{"compound": "CaMnF6", "space_group": "C2/m", "system": "(100) surface, 11.7 Å film", "method": "vdW-DF-cx", "remark": "doubtful: it includes the strain energy of another functional's geometry", "surface formation energy [J/m^2]": 0.4}
{"compound": "tungsten digermanide (WGe2)", "space_group": "I4/mmm", "system": "(101) face, film thickness 9.2 Å", "method": "HSEsol", "mean density of states in a window of roughly ±0.2 eV centred on EF [states/eV per atom]": 0.307}
{"compound": "Mg14ZnSi (magnesium zinc silicide)", "space_group": "P-6m2", "system": "neutral Mg vacancy (next to 10 Mg and 2 Si), 32-atom simulation cell", "method": "r²SCAN", "average displacement of first-nearest-neighbor atoms away from the defect site [Å]": -0.088, "maximum host-atom displacement [Å]": 0.433}
{"compound": "Zr2CoNi3Si4 (zirconium cobalt nickel silicide)", "space_group": "P-4m2", "system": "neutral Ni on the Co site, 40-atom simulation cell", "method": "GGA-PBEsol", "mean density of states in a window of roughly ±0.4 eV centred on EF [states/eV per atom]": 0.486, "spin polarization P close to the Fermi level [%]": 2.79, "net magnetic moment of the simulation cell (spin only) [Bohr magnetons]": 1.148, "highest spin magnetic moment among all atomic sites [Bohr magnetons]": 0.433}
{"compound": "Ca-Ag-Zn compound CaAgZn4", "space_group": "F-43m", "system": "Sc at the Ca position, 1 of 4 replaced", "method": "GGA-PBEsol", "remark": "doubtful", "substitution energy [eV]": -0.2}
{"compound": "VGeSb", "system": "(100) film, about 7 Å thick (on the ordered crystal's own axes), with Ti for the outermost V", "method": "HSE06", "electron work function [eV]": 4.1}
{"compound": "CsRbHgTe (cesium rubidium mercury telluride)", "space_group": "F-43m", "system": "neutral Rb vacancy, 32-atom simulation cell", "method": "GGA-PBEsol", "net magnetic moment of the simulation cell (spin only) [Bohr magnetons]": 0.999, "highest spin magnetic moment among all atomic sites [Bohr magnetons]": 0.183}
{"compound": "V2RhPd2", "space_group": "I4/mmm", "system": "(001) surface, 9.4 Å film", "method": "HSE06", "electron work function [eV]": 4.4}
{"compound": "YAlN2 (yttrium aluminum nitride)", "space_group": "P-4m2", "system": "neutral Y vacancy, vs. pure elements, 32 atoms/cell", "method": "LDA", "remark": "doubtful: it includes the strain energy of another functional's geometry", "defect formation energy [eV]": 7.9}
{"compound": "Zr3NO(0001) surface", "space_group": "R-3", "system": "film thickness 15.6 Å", "method": "HISS", "calculated bandgap [eV]": 0.0}
{"compound": "YbPtGe", "space_group": "Pnma", "method": "SevenNet-0 (machine-learned potential)", "ΔHf [eV atom⁻¹]": -1.0}
{"compound": "MnFe3PtNi3", "space_group": "P4mm", "method": "GGA-PBEsol", "polycrystalline transverse sound velocity [km s⁻¹]": 3.023, "θD^el [K]": 442.2}
{"compound": "W2Nb2S5Se3", "space_group": "Pm", "system": "P at the Se position (site 1 of 3), 1 of 6 replaced", "method": "r2SCAN+D3(BJ)", "substitution energy [eV]": 1.7}
{"compound": "Co-Pd-Zn compound CoPdZn6", "space_group": "P4/mmm", "system": "Fe at the Pd position, 1 of 4 replaced", "method": "GGA-PBEsol", "mean density of states in a window of roughly ±0.4 eV centred on EF [states/eV per atom]": 0.515, "spin polarization P close to the Fermi level [%]": -10.65, "net magnetic moment of the simulation cell (spin only) [Bohr magnetons]": 2.862, "highest spin magnetic moment among all atomic sites [Bohr magnetons]": 2.103}
{"compound": "GaMo2C MAX phase", "space_group": "P6_3/mmc", "system": "W at the Mo position, 1 of 16 replaced", "method": "r²SCAN", "mean density of states in a window of roughly ±0.4 eV centred on EF [states/eV per atom]": 0.551}
{"compound": "ZrSnSe4 (zirconium tin selenide)", "space_group": "Pmn2_1", "method": "r2SCAN+D3(BJ)", "mean density of states in a window of roughly ±0.4 eV centred on EF [states/eV per atom]": 0.227}
{"compound": "Pt-Pd compound PtPd5", "space_group": "P-6m2", "system": "Ag at the Pd position (site 2 of 3), 1 of 45 replaced", "method": "r²SCAN", "mean density of states in a window of roughly ±0.4 eV centred on EF [states/eV per atom]": 1.741}
{"compound": "V-Mo-Fe compound V6MoFe", "space_group": "P4/mmm", "system": "neutral Fe on the vanadium site (site 2 of 3), 32-atom simulation cell", "method": "r²SCAN", "mean density of states in a window of roughly ±0.4 eV centred on EF [states/eV per atom]": 0.922}
{"compound": "strontium arsenide (Sr3As2)", "space_group": "P-3m1", "system": "(0001) face, film thickness 6.7 Å", "method": "GGA-PBEsol", "electron affinity χ [eV]": 2.0}
{"compound": "Sc2PdAg", "space_group": "P4/mmm", "system": "neutral Ag vacancy, 32-atom cell, from the pure elements", "method": "r2SCAN+D3(BJ)-ATM", "defect formation energy [eV]": 1.4}
{"compound": "Sn4PSe3(100) surface", "space_group": "I4/mmm", "system": "film thickness 5.8 Å", "method": "LDA", "remark": "doubtful", "mean density of states in a window of roughly ±0.2 eV centred on EF [states/eV per atom]": 0.433}
{"compound": "WNbS2Se2", "space_group": "C2/m", "system": "sheet, N = 2 layers", "method": "HSE06+D3(BJ)", "mean density of states in a window of roughly ±0.2 eV centred on EF [states/eV per atom]": 0.343}
{"compound": "A15 Mo3Ge", "space_group": "Pm-3n", "system": "Ta at the Ge position, 1 of 8 replaced", "method": "PET-MAD-S 1.6 (machine-learned potential)", "substitution energy [eV]": 0.7}
{"compound": "TaRhP (tantalum rhodium phosphide)", "space_group": "Pnma", "system": "Sb at the P position, 1 of 8 replaced", "method": "r2SCAN+SOC", "remark": "doubtful: it includes the strain energy of another functional's geometry", "substitution energy [eV]": 2.3}
{"compound": "In5Ga3As8", "space_group": "R3", "system": "Hg substituting for Ga, 1 in 6", "method": "r²SCAN", "calculated energy of the lowest unoccupied state relative to the highest occupied state [eV]": 0.000}
{"compound": "AlInAsSb(110) surface", "space_group": "Pmn2_1", "system": "film thickness 15.0 Å", "method": "r²SCAN", "electron affinity χ [eV]": 3.9}
{"compound": "Pb2AlTaO6 (lead aluminum tantalum oxide)", "space_group": "R-3", "system": "neutral Ta on the Pb site, 40-atom simulation cell", "method": "GGA-PBEsol", "calculated largest gap near EF [eV]": 2.404, "calculated energy of the lowest unoccupied state relative to the highest occupied state [eV]": 0.000}
{"compound": "MnSrTeO6", "space_group": "P312", "system": "neutral Kr at an interstitial site, vs. pure elements, 27 atoms/cell", "method": "HSE06", "defect formation energy [eV]": 5.0}
{"compound": "HfW2O8", "space_group": "P-3m1", "system": "sheet, 2 layers", "method": "HSE06+D3", "electron affinity χ [eV]": 4.9}
{"compound": "BaPdIn", "space_group": "P213", "system": "(001) surface, 10.7 Å film", "method": "TM", "remark": "doubtful: it includes the strain energy of another functional's geometry", "surface formation energy [J/m^2]": 0.8}
{"compound": "Ni2LaGeSb(110) surface", "space_group": "P4/nmm", "system": "film thickness 4.3 Å", "method": "GGA-PBEsol", "surface formation energy [J/m^2]": 1.2}
{"compound": "Ag-Al compound Ag5Al", "space_group": "P4/mmm", "system": "neutral Ag vacancy (site 2 of 3), Ag-rich limit, 24-atom supercell", "method": "r2SCAN+D3(BJ)", "defect formation energy [eV]": 1.0}